Simulation summary

Q: What does r2SCAN+U, for its lowest face give for NaMnCrF6 [P321]?
A: The specific surface energy is 0.54 J/m^2.